DFT results

4H-silicon carbide, W-for-Si substitution, 4H polytype, charge -1, spin 3/2, on the hexagonal site of Si, about C3v symmetry, nucleus: C with 3 Si at 1.84 to 1.85 Å and 1 W at 2.09 Å, 2.09 Å from the atom with the most spin | HSE06 hybrid DFT | principal ¹³C hyperfine value (smallest in size): -7.45 MHz | principal ¹³C hyperfine value (middle in size): -8.47 MHz | principal ¹³C hyperfine value (largest in size): -8.47 MHz | core-polarization part of the isotropic ¹³C hyperfine coupling: -0.59 MHz